DFT results

Crystal, Symmetry, System, Functional, Density of states within about 0.2 eV of the Fermi energy [states/eV per atom], ⟨v_F⟩ [10⁵ m/s], Energy relative to the unstrained structure [meV/atom], Shear component of the stress tensor [GPa]
AgZn, No. 123, +3% shear strain between [110] and [001], TPSS, 0.243, 14.31, 2.913, 1.955